We ran r2SCAN with HSE06 band edges on a C-on-Zr substitution in ferroelectric orthorhombic zirconia (remark: a further charge may be stable) and found that its lower end of the stable charge-state range is -2 e.
We ran HSE06 hybrid DFT on interstitial Au in alpha-Si3N4 (P31c) (remark: a lower state may be missing; a charge may not be stable; a further charge may be stable; the carriers may be the host's own; this method missed its lab check) and found that its lower end of the stable charge-state range is -5 e.
When a Zr-on-Al substitution in YAG (YAG) (16a site, CN = 6 (O), d_avg = 1.92 Å) is calculated with HSE06 hybrid DFT (remark: a lower state may be missing; the carriers may be the host's own; a charge may not be stable; a further charge may be stable; this method missed its lab check), the lower end of the stable charge-state range is -1 e.
We ran r2SCAN with HSE06 band edges on interstitial W in B4C (Cm) (remark: a lower state may be missing; a charge may not be stable) and found that its lower end of the stable charge-state range is -3 e.